We ran HSE on Zn$_{2}$MgTe$_{3}$ [Imm2, #44] and found that its calculated direct gap E$_{g}$^dir is 2.56 eV.
We ran r²SCAN on the (001) face of PdBa$_{4}$ [P2/m, #10] and found that its work function Φ is 2.3 eV.
We ran r²SCAN+rVV10 on Nb$_{2}$NaTe$_{4}$ [P3m1, #156] and found that its heat of formation is -0.6 eV per atom.
We ran GGA-PBEsol on the (301) face of SnTa$_{8}$ [I4/mmm, #139] and found that its work function Φ is 4.7 eV.